Computed values

OFR2 run on MnAl12 (Im-3), at 5 GPa finished: calculated band-gap energy = 0.00 eV
LDA run on BiOI (bismuthyl iodide), sheet, +2.25% in-plane biaxial strain finished: calculated smallest valence-to-conduction band gap at the same k-point = 1.736 eV
r²SCAN run on tantalum nickel silicide (Ta2Ni12Si7) (P-3, #147) finished: theoretical density = 8.441 g/cm³, ⟨dNN⟩ = 2.284 Å, a-axis lattice constant = 9.076 Å, c-axis length = 3.483 Å, Ta-site bond length averaged over the 20 nearest neighbours = 2.992 Å
r²SCAN run on wurtz-kesterite Ag2ZnSiS4 finished: volume per atom = 20.8 Å3/atom
HISS run on iron aluminum silicide (Fe2Al3Si) (Fd-3m, #227) finished: mean density of states in a window of roughly ±0.4 eV centred on EF = 0.263 states/eV per atom
r2SCAN+D4 run on CCl3F3Si (C2/m, #12), at p = 2 GPa finished: average electron effective mass = 1.67 mₑ
MACE-MPA-0 (machine-learned potential) run on intermetallic Ta2Cr3Ru (R-3m, #166) finished: volume per atom = 14.2 Å3/atom
GGA-PBEsol run on chalcopyrite CdGeAs2 (I-42d), +1.5% biaxial strain in the (110) plane finished: a-axis lattice constant = 5.954 Å, c-axis length = 11.50 Å, theoretical density = 5.458 g/cm³, ⟨dNN⟩ = 2.502 Å, smallest first-neighbour distance of arsenic = 2.461 Å, largest As–ligand distance in the first coordination shell = 2.645 Å; vs experimental value: unstrained CdGeAs2 (I-42d): density = 5.6 g/cm³ (crystalline state); unstrained CdGeAs2 (chalcopyrite, I-42d): a = 5.942 Å (X-ray diffraction)
r²SCAN run on magnesium ruthenium iron oxide (Mg2RuFeO6) (R3, #146), R3 ordering, 54% unlike pairs (remark: doubtful) finished: largest local magnetic moment (spin contribution) = 4.125 μB
HSE06 run on CsTaBr6 (cesium hexabromotantalate(V)) (C2/m, #12) finished: calculated band-gap energy = 3.05 eV
LAK run on strontium lanthanum lead oxide (SrLa2PbO6) (R-3, #148) finished: average electron effective mass = 0.67 mₑ
rev-vdW-DF2 run on platinum palladium sulfide (Pt3PdS8) (R-3m, #166) finished: average electron effective mass = 0.35 mₑ
PET-OMat-S (machine-learned potential) run on Hf8NiAg3 (P4/mmm) finished: C44 = 62.12 GPa, νH = 0.308, longitudinal wave velocity of the polycrystalline aggregate = 3.799 km s⁻¹, vt (polycrystal) = 2.001 km s⁻¹, Debye temperature (elastic) = 245.2 K
HSE06 run on K2TiN2 (P-3m1), -1.2% biaxial strain in the (0001) plane finished: mean density of states in a window of roughly ±0.2 eV centred on EF = 0.357 states/eV per atom, E_strained − E_unstrained = 3.469 meV/atom, average in-plane normal stress (+ tensile, − compressive) = -2.440 GPa
PET-OMat-S (machine-learned potential) run on intermetallic W6Ni7 (R-3m, #166) finished: arithmetic mean of the Voigt and Reuss shear moduli = 108.7 GPa, E_Hill = 285.4 GPa, C11 = 408.5 GPa, C12 = 189.8 GPa, C13 = 163.6 GPa, C33 = 432.6 GPa
r2SCAN+rVV10 run on LaNiAl (C2/m), +3.38% shear strain between [010] and [100] finished: mean density of states in a window of roughly ±0.2 eV centred on EF = 0.446 states/eV per atom, E_strained − E_unstrained = 4.111 meV/atom, shearing stress (τ) = 1.886 GPa